{"formula": "Ta(CH₃)₃(NH₂)Cl₂* on the N-terminated ε-TaN(10-11) surface", "xc": "rev-vdW-DF2", "remark": "a bond is so stretched that an adsorbate may be little more than its pieces; a pose with a barely broken bond is lower; some starts fell apart, so it may be short-lived", "longest Ta-C bond length within the adsorbate [Å]": 2.26}